Computed values

silicon solute at the Σ11[1-10](113) symmetrical tilt grain boundary in face-centered cubic copper, substituting for Cu 2.2 Å from the boundary plane, one solute atom per 0.85 nm² by DFT (r2SCAN) (remark: this method missed its lab check) → E_seg vs. substitutional solute in bulk Cu (E_seg < 0: segregation favored) -0.02 eV